Cr(001)/P4mm-PbZr₀.₅Ti₀.₅O₃(001)/Cr(001) junction in short circuit, 17 cation planes thick, ending in PbO, ordered alloy, bcc Cr strained to fit the film, abrupt single-domain model by PBEsol with a finer k-mesh on r2SCAN+rVV10 geometries (remark: the same calculation in r2SCAN+rVV10 missed its lab check; sensitive to spin; a band edge is near the Fermi level in r2SCAN+rVV10, so carriers may spill into the film; electrons in the film probably pin an interface's barrier; includes any change in the interface's bonding) -> n-type SBH difference between polarization states (away from minus toward the electrode) -0.07 eV
a shorted capacitor of polar (Pca21) Hf0.5Zr0.5O2 (001) between W(110) electrodes, 8 cation planes thick, ordered alloy, bcc W strained to fit the film, single domain, polarization counted from cubic fluorite, with Ga in place of all the outermost cations and 1/2 O removed for each outermost cation at its top interface, at the bottom electrode by r2SCAN+rVV10 (remark: this method missed its lab check; an interface reacted; includes any change in the interface's bonding) -> n-type SBH difference between polarization states (away from minus toward the electrode) -0.49 eV, effective screening length λ_eff -0.042 Å
IrO₂/o-Hf₀.₅Zr₀.₅O₂/IrO₂ stack in short circuit ((001)-oriented Pca2_1 film, O-terminated (100) electrodes), 8 cation planes thick, ordered alloy, rutile IrO2 strained to fit the film, abrupt single-domain model, polarization counted from cubic fluorite, with 1/2 O removed for each outermost cation at its top interface, at the top electrode by LDA on r2SCAN+rVV10 geometries (remark: the same calculation in r2SCAN+rVV10 missed its lab check; an electrode reconstructed; includes any change in the interface's bonding) -> n-type SBH difference between polarization states (away from minus toward the electrode) 0.61 eV
ZrN/o-HfO₂/ZrN stack in short circuit ((001)-oriented Pca2_1 film, N-terminated (111) electrodes), 8 cation planes thick, rock-salt ZrN strained to fit the film, abrupt single-domain model, polarization counted from cubic fluorite by RPBE on r2SCAN+rVV10 geometries (remark: the same calculation in r2SCAN+rVV10 missed its lab check; the electrode is strained by up to 6.9%; an electrode reconstructed; includes any change in the interface's bonding) -> n-type SBH difference between polarization states (away from minus toward the electrode) -1.46 eV
a shorted capacitor of polar (Pca21) Hf0.5Zr0.5O2 (001) between Si-ended WSi2(001) electrodes, 8 cation planes thick, ordered alloy, tetragonal WSi2 strained to fit the film, abrupt single-domain model, polarization counted from cubic fluorite by PBEsol on r2SCAN+rVV10 geometries (remark: the same calculation in r2SCAN+rVV10 missed its lab check; includes any change in the interface's bonding) -> n-type SBH difference between polarization states (away from minus toward the electrode) -0.86 eV
short-circuited Ru(0001)/Pca2_1-Hf₀.₅Zr₀.₅O₂(111)/Ru(0001) heterostructure, 6 cation planes thick, ordered alloy, hcp Ru strained to fit the film, single domain, polarization counted from cubic fluorite, with Ga in place of all the outermost cations and 1/2 O removed for each outermost cation at its top interface, at the bottom electrode by LDA on r2SCAN+rVV10 geometries (remark: the same calculation in r2SCAN+rVV10 missed its lab check; an interface reacted; includes any change in the interface's bonding) -> n-type SBH difference between polarization states (away from minus toward the electrode) -0.15 eV
shorted capacitor of polar (Pca21) Hf0.5Zr0.5O2 (001) on Ti-ended TiN(111) and under Ta-ended TaN(111), 8 cation planes thick, ordered alloy, rock-salt TiN and rock-salt TaN strained to fit the film, abrupt single-domain model, polarization counted from cubic fluorite, at the top electrode by PBEsol with a finer k-mesh on r2SCAN+rVV10 geometries (remark: the same calculation in r2SCAN+rVV10 missed its lab check; an electrode reconstructed; includes any change in the interface's bonding) -> n-type SBH difference between polarization states (away from minus toward the electrode) -0.73 eV
a shorted capacitor of polar (Pca21) Hf0.5Zr0.5O2 (001) between O-ended RuO2(100) electrodes, 8 cation planes thick, ordered alloy, rutile RuO2 strained to fit the film, abrupt single-domain model, polarization counted from cubic fluorite, with 1/2 O removed and 1/2 N added for each outermost cation at its top interface, at the bottom electrode by TASK on r2SCAN+rVV10 geometries (remark: the same calculation in r2SCAN+rVV10 missed its lab check; an electrode reconstructed; sensitive to spin; includes any change in the interface's bonding) -> n-type SBH difference between polarization states (away from minus toward the electrode) 2.03 eV
TiN/o-Hf₀.₅Zr₀.₅O₂/TiN stack in short circuit ((001)-oriented Pca2_1 film, N-terminated (111) electrodes), 8 cation planes thick, ordered alloy, rock-salt TiN strained to fit the film, abrupt single-domain model, polarization counted from cubic fluorite, with 1/2 O removed for each outermost cation at its top interface, at the bottom electrode by PBEsol with a finer k-mesh on r2SCAN+rVV10 geometries (remark: the same calculation in r2SCAN+rVV10 missed its lab check; an electrode reconstructed; includes any change in the interface's bonding) -> n-type SBH difference between polarization states (away from minus toward the electrode) -1.68 eV
ferroelectric orthorhombic (Pca2_1) Hf₀.₅Zr₀.₅O₂(111) sandwiched between short-circuited Ir(111) electrodes, 6 cation planes thick, ordered alloy, fcc Ir strained to fit the film, abrupt single-domain model, polarization counted from cubic fluorite, with 1 O removed for each outermost cation at its top interface, at the top electrode by PBEsol on r2SCAN+rVV10 geometries (remark: the same calculation in r2SCAN+rVV10 missed its lab check; includes any change in the interface's bonding) -> n-type SBH difference between polarization states (away from minus toward the electrode) 0.25 eV
HfN/o-Hf₀.₅Zr₀.₅O₂/HfN stack in short circuit ((001)-oriented Pca2_1 film, Hf-terminated (111) electrodes), 8 cation planes thick, ordered alloy, rock-salt HfN strained to fit the film, abrupt single-domain model, polarization counted from cubic fluorite by spin-polarized r2SCAN+rVV10 on geometries relaxed without spin (remark: the same calculation in r2SCAN+rVV10 missed its lab check; the electrode is strained by up to 5.3%; includes any change in the interface's bonding) -> n-type SBH difference between polarization states (away from minus toward the electrode) 0.52 eV
a shorted capacitor of tetragonal (P4mm) PbZr0.5Ti0.5O3 (001) between SrO-ended SrVO3(001) electrodes, 17 cation planes thick, ending in (Zr,Ti)O2, ordered alloy, cubic perovskite SrVO3 strained to fit the film, abrupt single-domain model by spin-polarized r2SCAN+rVV10 on geometries relaxed without spin (remark: the same calculation in r2SCAN+rVV10 missed its lab check; sensitive to spin; carriers spilled into the film in r2SCAN+rVV10, so barriers and fields reflect a pinned band edge, not the interface; includes any change in the interface's bonding) -> n-type SBH difference between polarization states (away from minus toward the electrode) 2.11 eV
a shorted capacitor of polar (Pca21) Hf0.5Zr0.5O2 (001) between Ta-ended TaN(111) electrodes, 8 cation planes thick, ordered alloy, rock-salt TaN strained to fit the film, abrupt single-domain model, polarization counted from cubic fluorite, with 1 O removed for each outermost cation at its top interface, at the bottom electrode by r2SCAN+rVV10 (remark: this method missed its lab check; an electrode reconstructed; includes any change in the interface's bonding) -> n-type SBH difference between polarization states (away from minus toward the electrode) -0.91 eV, effective screening length λ_eff -0.076 Å
short-circuited Mo(110)/Pca2_1-Hf₀.₅Zr₀.₅O₂(001)/Mo(110) heterostructure, 8 cation planes thick, ordered alloy, bcc Mo strained to fit the film, abrupt single-domain model, polarization counted from cubic fluorite, with Mo in place of all the outermost cations and 1 O added for each outermost cation at its top interface, at the top electrode by TASK on r2SCAN+rVV10 geometries (remark: the same calculation in r2SCAN+rVV10 missed its lab check; sensitive to spin; includes any change in the interface's bonding) -> n-type SBH difference between polarization states (away from minus toward the electrode) 0.38 eV
a shorted capacitor of wurtzite ZnO (0001) between O-ended IrO2(101) electrodes, 8 cation planes thick, rutile IrO2 strained to fit the film, abrupt single-domain model by r2SCAN+rVV10 (remark: this method missed its lab check; sensitive to spin; a band edge is near the Fermi level in r2SCAN+rVV10, so carriers may spill into the film; includes any change in the interface's bonding) -> n-type SBH difference between polarization states (away from minus toward the electrode) 0.76 eV, effective screening length λ_eff 0.042 Å
a shorted capacitor of wurtzite Al0.67Sc0.33N (0001) between Ti-ended TiN(111) electrodes, 8 cation planes thick, ordered alloy with zigzag chains of the rarer cation, rock-salt TiN strained to fit the film, single domain, with Y in place of all the outermost cations at its top interface, at the bottom electrode by PBEsol on r2SCAN+rVV10 geometries (remark: the same calculation in r2SCAN+rVV10 missed its lab check; the electrode is strained by up to 5.6%; an interface reacted; carriers spilled into the film in r2SCAN+rVV10, so barriers and fields reflect a pinned band edge, not the interface; includes any change in the interface's bonding) -> n-type SBH difference between polarization states (away from minus toward the electrode) -1.07 eV
a shorted capacitor of polar (Pca21) HfO2 (001) between C-ended TiC(111) electrodes, 8 cation planes thick, rock-salt TiC strained to fit the film, single domain, polarization counted from cubic fluorite by LDA on r2SCAN+rVV10 geometries (remark: the same calculation in r2SCAN+rVV10 missed its lab check; an electrode reconstructed; an interface reacted; includes any change in the interface's bonding) -> n-type SBH difference between polarization states (away from minus toward the electrode) -1.11 eV
short-circuited Rh(111)/Pca2_1-HfO₂(001)/Rh(111) heterostructure, 8 cation planes thick, fcc Rh strained to fit the film, abrupt single-domain model, polarization counted from cubic fluorite by PBEsol with a finer k-mesh on r2SCAN+rVV10 geometries (remark: the same calculation in r2SCAN+rVV10 missed its lab check; the electrode is strained by up to 5.8%; includes any change in the interface's bonding) -> n-type SBH difference between polarization states (away from minus toward the electrode) -0.68 eV
short-circuited TiC(111)/wz-ZnO(0001)/TiC(111) heterostructure with each electrode terminated by its C plane, 8 cation planes thick, rock-salt TiC strained to fit the film, abrupt single-domain model by LDA on r2SCAN+rVV10 geometries (remark: the same calculation in r2SCAN+rVV10 missed its lab check; the electrode is strained by up to 5.7%; an electrode reconstructed; sensitive to the k-mesh; a band edge is near the Fermi level in r2SCAN+rVV10, so carriers may spill into the film; includes any change in the interface's bonding) -> n-type SBH difference between polarization states (away from minus toward the electrode) -0.80 eV
(0001)-oriented wurtzite AlN between shorted (111)-oriented platinum electrodes, 8 cation planes thick, fcc Pt strained to fit the film, single domain, with 1/3 F added for each outermost cation at its top interface, at the bottom electrode by LDA on r2SCAN+rVV10 geometries (remark: the same calculation in r2SCAN+rVV10 missed its lab check; an electrode reconstructed; an interface reacted; includes any change in the interface's bonding) -> n-type SBH difference between polarization states (away from minus toward the electrode) -0.04 eV
a shorted capacitor of polar (Pca21) HfO2 (001) between CoAl(110) electrodes, 8 cation planes thick, CsCl-type CoAl strained to fit the film, abrupt single-domain model, polarization counted from cubic fluorite by RPBE on r2SCAN+rVV10 geometries (remark: the same calculation in r2SCAN+rVV10 missed its lab check; the electrode is strained by up to 7.3%; includes any change in the interface's bonding) -> n-type SBH difference between polarization states (away from minus toward the electrode) -1.21 eV
(0001)-oriented wurtzite Ga₀.₆₇Sc₀.₃₃N between shorted (111)-oriented palladium electrodes, 8 cation planes thick, ordered alloy with zigzag chains of the rarer cation, fcc Pd strained to fit the film, abrupt single-domain model by PBEsol on r2SCAN+rVV10 geometries (remark: the same calculation in r2SCAN+rVV10 missed its lab check; includes any change in the interface's bonding) -> n-type SBH difference between polarization states (away from minus toward the electrode) 0.15 eV
shorted metal/Zn₀.₆₇Mg₀.₃₃O/metal structure ((0001)-oriented wurtzite film, Zr(0001) electrodes), 8 cation planes thick, ordered alloy with zigzag chains of the rarer cation, hcp Zr strained to fit the film, single domain by RPBE on r2SCAN+rVV10 geometries (remark: the same calculation in r2SCAN+rVV10 missed its lab check; an interface reacted; carriers spilled into the film in r2SCAN+rVV10, so barriers and fields reflect a pinned band edge, not the interface; includes any change in the interface's bonding) -> n-type SBH difference between polarization states (away from minus toward the electrode) -0.83 eV
short-circuited IrAl(001)/wz-Zn₀.₆₇Mg₀.₃₃O(0001)/IrAl(001) heterostructure with each electrode terminated by its Al plane, 8 cation planes thick, ordered alloy with zigzag chains of the rarer cation, CsCl-type IrAl strained to fit the film, single domain by r2SCAN+rVV10 (remark: this method missed its lab check; the electrode is strained by up to 6.2%; an interface reacted; a band edge is near the Fermi level in r2SCAN+rVV10, so carriers may spill into the film; includes any change in the interface's bonding) -> n-type SBH difference between polarization states (away from minus toward the electrode) -0.67 eV, effective screening length λ_eff -0.034 Å
a shorted capacitor of wurtzite ZnO (0001) between V-ended VN(111) electrodes, 8 cation planes thick, rock-salt VN strained to fit the film, single domain by r2SCAN+rVV10 (remark: this method missed its lab check; an electrode reconstructed; an interface reacted; carriers spilled into the film in r2SCAN+rVV10, so barriers and fields reflect a pinned band edge, not the interface; includes any change in the interface's bonding) -> n-type SBH difference between polarization states (away from minus toward the electrode) -1.27 eV, effective screening length λ_eff -0.061 Å
short-circuited Ru(0001)/Pca2_1-ZrO₂(111)/Ru(0001) heterostructure, 6 cation planes thick, hcp Ru strained to fit the film, abrupt single-domain model, polarization counted from cubic fluorite, with 1/2 O removed and 1/2 N added for each outermost cation at its top interface, at the top electrode by PBEsol on r2SCAN+rVV10 geometries (remark: the same calculation in r2SCAN+rVV10 missed its lab check; includes any change in the interface's bonding) -> n-type SBH difference between polarization states (away from minus toward the electrode) 0.08 eV
a shorted capacitor of wurtzite AlN (0001) between Ru(0001) electrodes, 8 cation planes thick, hcp Ru strained to fit the film, abrupt single-domain model, with 2/3 N added for each outermost cation at its top interface, at the top electrode by LDA on r2SCAN+rVV10 geometries (remark: the same calculation in r2SCAN+rVV10 missed its lab check; includes any change in the interface's bonding) -> n-type SBH difference between polarization states (away from minus toward the electrode) -1.15 eV
a shorted capacitor of wurtzite Al0.67Sc0.33N (0001) between Pt(111) electrodes, 8 cation planes thick, ordered alloy with zigzag chains of the rarer cation, fcc Pt strained to fit the film, abrupt single-domain model, with Sc in place of all the outermost cations at its top interface, at the top electrode by spin-polarized r2SCAN+rVV10 on geometries relaxed without spin (remark: the same calculation in r2SCAN+rVV10 missed its lab check; includes any change in the interface's bonding) -> n-type SBH difference between polarization states (away from minus toward the electrode) -0.77 eV
short-circuited CoSi₂(001)/Hf₀.₅Zr₀.₅O₂(001)/CoSi₂(001) capacitor with a ferroelectric Pca2_1 film and Si-terminated electrodes, 8 cation planes thick, ordered alloy, fluorite-type CoSi2 strained to fit the film, abrupt single-domain model, polarization counted from cubic fluorite, with 1/2 O added and 1/2 H added for each outermost cation at its top interface, at the top electrode by TASK on r2SCAN+rVV10 geometries (remark: the same calculation in r2SCAN+rVV10 missed its lab check; the electrode is strained by up to 5.1%; an electrode reconstructed; electrons in the film probably pin an interface's barrier; includes any change in the interface's bonding) -> n-type SBH difference between polarization states (away from minus toward the electrode) 2.43 eV
polar Pca2_1 Hf₀.₅Zr₀.₅O₂(001) slab between two TiC(110) electrodes held at the same potential, 8 cation planes thick, ordered alloy, rock-salt TiC strained to fit the film, single domain, polarization counted from cubic fluorite by RPBE on r2SCAN+rVV10 geometries (remark: the same calculation in r2SCAN+rVV10 missed its lab check; an electrode reconstructed; an interface reacted; includes any change in the interface's bonding) -> n-type SBH difference between polarization states (away from minus toward the electrode) 0.52 eV
(0001)-oriented wurtzite Al₀.₆₇Sc₀.₃₃N between shorted (110)-oriented molybdenum electrodes, 8 cation planes thick, ordered alloy with zigzag chains of the rarer cation, bcc Mo strained to fit the film, single domain, with 1/3 F added for each outermost cation at its top interface, at the top electrode by TASK on r2SCAN+rVV10 geometries (remark: the same calculation in r2SCAN+rVV10 missed its lab check; an interface reacted; includes any change in the interface's bonding) -> n-type SBH difference between polarization states (away from minus toward the electrode) -0.31 eV
shorted metal/Al₀.₈₆Sc₀.₁₄N/metal structure ((0001)-oriented wurtzite film, Ti(0001) electrodes), 8 cation planes thick, ordered alloy with zigzag chains of the rarer cation, hcp Ti strained to fit the film, single domain by RPBE on r2SCAN+rVV10 geometries (remark: the same calculation in r2SCAN+rVV10 missed its lab check; an interface reacted; includes any change in the interface's bonding) -> n-type SBH difference between polarization states (away from minus toward the electrode) -1.03 eV